{"compound": "Zn₃Al₂As₄", "space_group": "P4̄2m", "method": "r2SCAN+rVV10", "bulk elastic modulus [GPa]": 73}
{"compound": "MgHfWN₄", "space_group": "P4₁22", "method": "r²SCAN", "bulk elastic modulus [GPa]": 203}
{"compound": "Pb3BiTe4", "space_group": "Pm-3m", "method": "r²SCAN", "bulk elastic modulus [GPa]": 43}
{"compound": "ordered Cs₀.₅Rb₀.₅Sc₂Hf₃N₆", "space_group": "P2/m", "method": "r²SCAN", "bulk elastic modulus [GPa]": 173}
{"compound": "Sn4W4O17", "space_group": "P1", "method": "r2SCAN+U", "bulk elastic modulus [GPa]": 68}
{"compound": "CsPaO₃", "space_group": "C2/m", "method": "r²SCAN", "bulk elastic modulus [GPa]": 53}
{"compound": "Sr2AlHF6", "space_group": "Pnma", "method": "r2SCAN+rVV10", "bulk elastic modulus [GPa]": 64}
{"compound": "NH₄TlGe₂Cl₆", "space_group": "Pc", "method": "r2SCAN+rVV10", "bulk elastic modulus [GPa]": 15}
{"compound": "perovskite CdVO3", "space_group": "Pnma", "method": "r²SCAN", "bulk elastic modulus [GPa]": 211}
{"compound": "K₂C₃O₃N₃H", "space_group": "Cmcm", "method": "r²SCAN", "bulk elastic modulus [GPa]": 34}
{"compound": "Hf₆W₃Mo₂Re₆Zn", "space_group": "C2", "method": "r²SCAN", "bulk elastic modulus [GPa]": 237}
{"compound": "Nb₂Mo₂O₁₁", "space_group": "Pmn2₁", "method": "r²SCAN", "bulk elastic modulus [GPa]": 132}
{"compound": "Y2Ti3O7S2", "space_group": "Cmc21", "method": "r²SCAN", "bulk elastic modulus [GPa]": 106}
{"compound": "BaZnAl₄Si₂", "space_group": "R3̄m", "method": "r²SCAN", "bulk elastic modulus [GPa]": 65}
{"compound": "Sc₃IrV₄O₁₆", "space_group": "C2/m", "method": "r2SCAN+U", "bulk elastic modulus [GPa]": 95}
{"compound": "CeCoSi₂", "space_group": "Cmcm", "method": "r²SCAN", "bulk elastic modulus [GPa]": 119}
{"compound": "VFe₃Co₄", "space_group": "R3̄m", "method": "r²SCAN", "bulk elastic modulus [GPa]": 203}
{"compound": "Sr₃Pd₂B₂ON₂", "space_group": "I4/mmm", "method": "r2SCAN+rVV10", "bulk elastic modulus [GPa]": 111}
{"compound": "TaRe₂Rh₃", "space_group": "P2/c", "method": "r²SCAN", "bulk elastic modulus [GPa]": 312}
{"compound": "Hf2Ta6B6C5", "space_group": "P-6m2", "method": "r²SCAN", "bulk elastic modulus [GPa]": 302}
{"compound": "YSi", "space_group": "Cmcm", "method": "r²SCAN", "bulk elastic modulus [GPa]": 89}
{"compound": "PaTcTe₆SO₁₆(SO₄)₃", "space_group": "P1", "method": "r2SCAN+rVV10", "bulk elastic modulus [GPa]": 34}
{"compound": "KHg₂InS₄", "space_group": "I222", "method": "r²SCAN", "bulk elastic modulus [GPa]": 22}
{"compound": "Si₃As₂H₆", "space_group": "I4̄3m", "method": "r²SCAN", "bulk elastic modulus [GPa]": 3}
{"compound": "NaSrZnSiC₆", "space_group": "P3m1", "method": "r²SCAN", "bulk elastic modulus [GPa]": 91}
{"compound": "YZrFe6B4", "space_group": "Pmmm", "method": "r²SCAN", "bulk elastic modulus [GPa]": 191}
{"compound": "LuW₂Mo", "space_group": "P4/nmm", "method": "r²SCAN", "bulk elastic modulus [GPa]": 140}
{"compound": "In₆RuSi₂O₈", "space_group": "Fm3̄m", "method": "r²SCAN", "bulk elastic modulus [GPa]": 117}
{"compound": "TaSbO₅", "space_group": "Cc", "method": "r2SCAN+rVV10", "bulk elastic modulus [GPa]": 149}
{"compound": "CuSc₅S₈", "space_group": "F4̄3m", "method": "r²SCAN", "bulk elastic modulus [GPa]": 80}
{"compound": "Cu2ZrSe3", "space_group": "C2/m", "method": "r²SCAN", "bulk elastic modulus [GPa]": 52}
{"compound": "Ni₆GeP₂", "space_group": "P6̄2c", "method": "r²SCAN", "bulk elastic modulus [GPa]": 202}